First-principles data

At the DFT (LDA) level, an isolated sheet of monoclinic MnPS₃ in #12 (1 layer) (remark: not the ground state) shows a net magnetic moment μ of 1.00 μ_B/atom.
According to hybrid DFT (HSE06), the (010) surface of Na3In2CoO6 in C2/m (4.7 Å film) has a computed minimum direct band gap of 2.600 eV.
According to DFT-PBEsol, cubic Al₄Sb₃P in #215 has an electron effective mass of 0.20 m₀.
At the TPSS level, Al_Si in orthorhombic ZnCdSiO₄ in #24 (1 in 4) (remark: doubtful) shows a total magnetization of the cell of 1 μ_B.
At the rev-vdW-DF2 level, a film, in (010) orientation, of InScYN₃ (about 7 Å thick (on the ordered crystal's own axes), with Ga for the outermost Y) shows a CBM depth below vacuum of 4.60 eV.
At the DFT (r2SCAN) level, an isolated sheet of monoclinic SnHfSe₄ in #10 (2 layers) shows a density of electronic states g(E) within roughly 0.2 eV on either side of the Fermi level of 0.161 states/eV per atom.
According to DFT-PBEsol, an isolated sheet of MoZrHf₂Se₄Te₄ (remark: doubtful) has a net magnetic moment μ of 0.08 μ_B/atom.
At the DFT-PBE level, a neutral In-on-Ga antisite (site 3 of 5) in InGa5N6 in Pm (24-atom cell) shows an average outward relaxation of the first-neighbor shell around the defect of 0.135 Å and a largest displacement magnitude among host-lattice atoms of 0.164 Å.